DFT results

When an inhibitor layer of methanethiol (bound by MeSH → CH3S* + ½ H2) on bare Mo(110) (1.54 nm² cell, 0.7 molecules per nm²) is calculated with r2SCAN+rVV10 (remark: its electronic state is in doubt), the average sulfur–molybdenum distance for the bonds that attach the adsorbate to the surface is 2.43 angstrom, the mean Bader (QTAIM) charge of a molecule's largest adsorbed fragment is -0.58 e and the change in the surface-normal dipole moment per cell compared with the uninhibited surface, positive if its positive end is on the vacuum side is 0.41 e Å.